Calculated properties

GeSiO4 (space group P21212), (010) surface, 7.0 Å film
functional: HSE06@PBE
valence band maximum below the vacuum level: 8.54 eV